disilicon dinitride oxide in Cmc2₁, -1% biaxial strain parallel to (010) by GGA-PBEsol (remark: without LO-TO splitting) -> highest optical phonon frequency at Γ 1066 cm⁻¹